Within r2SCAN, orthorhombic Ca2LaMn2O7 (Cmcm) is found to have a theoretical band gap of 0.0 eV.

Hydrogen at an interstitial site (H_i) in monoclinic ordered In0.25Al0.75N (Cm) (in the growth that favours it most) was studied in r2SCAN with HSE06 band edges, where its formation energy with Fermi level in mid gap equals 1.45 eV.

Within r2SCAN+U, rhombohedral CaNi4O8 (R-3m) is found to have an energy above hull of 24 meV/atom and a density of 4.32 g/cm³.

the hexagonal Pr2Co2I(10-10) surface (P6_3/mmc) (top layer a half layer of Pr, then Co2I) was studied in r2SCAN+rVV10, where its tensile surface stress averaged over directions equals 0.5 N/m.